Calculations on Fe on Al's site in α-Al2O3 (R-3c) (net spin 5 μB at charge 0 and 4 μB at charge -1) with HSE yield an acceptor level (0/-) above Ev of 4.22 eV and an acceptor level (0/-) below Ec of 3.90 eV.